Crystal & Space group & Case & Functional & Remark & Result \\
\hline
quartz-type germanium oxide & - & argon diffusing interstitially, path: the lowest for long-range travel along one line, charge 0 & GGA-PBEsol & not checked against measurements & migration barrier 0.19 eV; activation volume for migration (positive when the barrier increases with pressure) 1.8 Å3; rate of change of the diffusion barrier with equibiaxial tensile strain in the (001) plane -11 meV/%; minimum strain derivative of the migration barrier over orientations, uniaxial stress along [100] (tensile strain positive) -72 meV/%; max. dE_m/dε over orientations (uniaxial stress ∥ [100], tensile ε > 0) 31 meV/% \\
face-centered cubic elemental silver & - & silver-vacancy-assisted migration of silver-site aluminum, path: the lowest for long-range travel & RPBE & - & migration barrier 0.42 eV \\
diffusion of the pair of substitutional Ta and a vacancy on Al sites along the (211) twin boundary in θ-CuAl2 & - & - & r²SCAN & not checked against measurements; a lower path may exist & migration activation energy Ea,m parallel to [01-1] 1.44 eV; Em (in-plane, ⊥ [01-1]) 1.44 eV; excess migration barrier over bulk for the easiest direction -0.22 eV; migration barrier in the easiest direction minus the bulk's, plus the segregation energy -0.57 eV \\
HfB₂ (hafnium diboride) & P6/mmm & cobalt diffusing interstitially & RPBE on r2SCAN geometries & not checked against measurements & in-plane migration barrier, (001) plane 1.91 eV; Em (3D) 2.22 eV; true interstitial energy above the ground-state configuration on a host lattice site 1.47 eV; interstitial migration energy Em along a path that never takes a substitutional site 0.45 eV \\
diffusion of the pair of substitutional Sb and a vacancy on Si sites along the Σ11 (113)[1-10] symmetric tilt grain boundary in fluorite CoSi2 & - & - & r²SCAN & not checked against measurements; a lower path may exist & migration activation energy Ea,m parallel to [1-10] 2.66 eV; migration activation energy Ea,m parallel to [33-2] 2.89 eV; excess migration barrier over bulk for the easiest direction 0.82 eV; migration barrier in the easiest direction minus the bulk's, plus the segregation energy -1.65 eV \\
diffusion of the pair of substitutional S and a vacancy on Al sites along the coincidence interface of Al3Sc(111) with N-terminated WC-type TaN(0001) & - & matched at 1:4 surface cells, rotated by 0°, TaN strained by -1.6% and -1.6% & RPBE & the same calculation in r2SCAN missed its lab check; an idealized interface; a lower path may exist & migration activation energy Ea,m parallel to [10-1] 1.37 eV; migration activation energy Ea,m parallel to [-12-1] 1.37 eV; excess migration barrier over bulk for the easiest direction 0.14 eV; migration barrier in the easiest direction minus the bulk's, plus the segregation energy -1.00 eV \\
diffusion of the pair of substitutional Ti and a vacancy on Al sites along the Σ11 (113)[1-10] symmetric tilt grain boundary in L12 Al3Sc & - & - & r²SCAN & not checked against measurements; not relaxed in its magnetic state; a lower path may exist & migration activation energy Ea,m parallel to [1-10] 0.98 eV; migration activation energy Ea,m parallel to [33-2] 1.48 eV; excess migration barrier over bulk for the easiest direction -0.18 eV; migration barrier in the easiest direction minus the bulk's, plus the segregation energy -0.40 eV \\
interstitial N atom diffusing along the (113) twin boundary of C54-structure TiSi₂ & - & axis convention a < b < c (shortest to longest) & r²SCAN & not checked against measurements & migration activation energy Ea,m parallel to [1-10] 2.05 eV; Em (in-plane, ⊥ [1-10]) 2.06 eV; excess migration barrier over bulk for the easiest direction 1.12 eV; migration barrier in the easiest direction minus the bulk's, plus the segregation energy -0.72 eV \\
TiSi & Pnma & Ti migration by the vacancy mechanism, self-diffusion, axes b < c < a & PBEsol on r2SCAN geometries & not checked against measurements; activation energies built on it missed their lab check & Em (3D) 3.58 eV \\
Nb₄N₃ & I4/mmm & vacancy-assisted indium migration, substitutional on the Nb site, paired with V_Nb & PBEsol on r2SCAN geometries & not checked against measurements; activation energies built on it missed their lab check & in-plane migration barrier, (001) plane 3.92 eV; Em (3D), upper bound 4.40 eV; maximum saddle-point energy of the dopant-moving jumps, with the lowest dopant–vacancy pair as zero 2.73 eV \\
TaB₂ (tantalum diboride) & P6/mmm & sodium diffusing interstitially & r²SCAN & not checked against measurements; the ideal crystal is unstable in this method & in-plane migration barrier, (001) plane 1.36 eV; Em (3D) 1.96 eV; solution energy at the highest saddle point, relative to bulk Na 12.95 eV; true interstitial energy above the ground-state configuration on a host lattice site 1.20 eV; interstitial migration energy Em along a path that never takes a substitutional site 0.16 eV \\
Al (aluminum) & Fm-3m & vacancy-assisted cadmium migration, substitutional on the Al site, paired with V_Al & PBEsol on r2SCAN geometries & not checked against measurements & Em (3D) 0.64 eV; maximum saddle-point energy of the dopant-moving jumps, with the lowest dopant–vacancy pair as zero 0.35 eV; impurity–vacancy binding energy (positive if attractive) 0.12 eV \\
W₂N (ditungsten nitride) & I4₁/amd & nickel diffusing interstitially & r²SCAN & not checked against measurements; the host's order may not be its lowest; the ideal crystal is unstable in this method; a lower, disordered structure isn't counted & Em (3D) 2.28 eV; solution energy at the highest saddle point, relative to bulk Ni 5.55 eV \\
TaN (tantalum mononitride) & P-6m2 & vacancy-assisted gallium migration, substitutional on the N site, paired with V_N & optB86b-vdW on r2SCAN geometries & not checked against measurements; activation energies built on it missed their lab check & in-plane migration barrier, (001) plane 3.82 eV; Em (3D), upper bound 5.91 eV; maximum saddle-point energy of the dopant-moving jumps, with the lowest dopant–vacancy pair as zero 2.26 eV \\
diffusion of the pair of substitutional C and a vacancy on Si sites in bulk C11b WSi2 & - & - & GGA-PBEsol & not checked against measurements & migration energy 1.92 eV \\
Ta2AlC & P63/mmc & Ag migration by the vacancy mechanism, on Al's site, paired with a vacancy of Al & HSE06 on r2SCAN geometries & not checked against measurements; a hybrid on so coarse a k-mesh is unreliable in a metal; activation energies built on it missed their lab check & in-plane migration barrier, (001) plane 0.70 eV \\
zinc-blende indium(III) phosphide & - & gallium diffusing interstitially, path: the lowest for long-range travel, charge +1 & GGA-PBEsol & - & migration barrier 1.11 eV \\
HfC (hafnium monocarbide) & Fm-3m & vacancy-assisted tantalum migration, substitutional on the Hf site, paired with V_Hf & optB86b-vdW on r2SCAN geometries & not checked against measurements; activation energies built on it missed their lab check & Em (3D) 6.32 eV; maximum saddle-point energy of the dopant-moving jumps, with the lowest dopant–vacancy pair as zero 6.32 eV \\
Ti₂CN & I4₁/amd & vacancy-assisted iridium migration, ordered-alloy cell, substitutional defect at Ti as a complex with a Ti monovacancy & r²SCAN & not checked against measurements; activation energies built on it missed their lab check & Em (3D) 4.11 eV; maximum saddle-point energy of the dopant-moving jumps, with the lowest dopant–vacancy pair as zero 2.99 eV \\
Ni2Si & Pnma & Be migration by the interstitial mechanism, axes b < a < c & optB86b-vdW on r2SCAN geometries & not checked against measurements & energy barrier for migration parallel to [010] 0.58 eV; in-plane migration barrier, (100) plane 0.84 eV; Em (3D) 0.86 eV; solution energy at the highest saddle point, relative to bulk Be 2.62 eV \\
Ta₂N (ditantalum nitride) & P-31m & sodium diffusing interstitially & PBEsol on r2SCAN geometries & not checked against measurements & in-plane migration barrier, (001) plane 0.68 eV; Em (3D) 1.36 eV; solution energy at the highest saddle point, relative to bulk Na 9.42 eV \\
MoC (molybdenum monocarbide) & P-6m2 & vacancy-assisted cadmium migration, substitutional on the C site, paired with V_C & RPBE on r2SCAN geometries & not checked against measurements; an upper bound; activation energies built on it missed their lab check & in-plane migration barrier, (001) plane 2.36 eV; Em (3D), upper bound 4.01 eV; maximum saddle-point energy of the dopant-moving jumps, with the lowest dopant–vacancy pair as zero 1.49 eV \\
OsAl & Pm-3m & Li migration by the vacancy mechanism, on Al's site, paired with a vacancy of Al & RPBE on r2SCAN geometries & not checked against measurements; a lower, disordered structure isn't counted; a lower path may be missing; activation energies built on it missed their lab check & Em (3D) 3.13 eV; maximum saddle-point energy of the dopant-moving jumps, with the lowest dopant–vacancy pair as zero 3.13 eV \\
HfN (hafnium mononitride) & Fm-3m & vacancy-assisted antimony migration, substitutional on the Hf site, paired with V_Hf & PBEsol on r2SCAN geometries & not checked against measurements; activation energies built on it missed their lab check & Em (3D) 4.64 eV; maximum saddle-point energy of the dopant-moving jumps, with the lowest dopant–vacancy pair as zero 4.99 eV \\